DFT results

Formula	Case	Method	Remark	Initial-state Ga 1s binding-energy shift (relative to its element's mean in the defect-free film) [eV]	Initial-state Ga 1s binding-energy shift (relative to the same atom without the defect) [eV]
InGaZnO$_4$ (amorphous)	Ga atom (with a share of the trapped electrons; neighbours O at 1.86, 1.88 and 1.97 Å; nearest metal Zn at 2.32 Å; 2.62 Å from the defect) at an O vacancy holding one H (charge -1; as H on metal; the missing O was bonded to 1 Ga and 2 Zn; nearest metals Zn at 1.9 Å, Ga at 2.0 Å, Zn at 2.1 Å, Ga at 2.6 Å and Zn at 2.9 Å)	DFT (r2SCAN)	not checked against measurements; a learned potential made the glass; metals trap two of the electrons, and in HSE06 such forms are almost never as stable as charge +1; includes a lasting rearrangement of the glass; without the cell's charged background, about 0.2 eV higher per unit of positive charge; with the core hole its sign may differ	-0.05	-0.20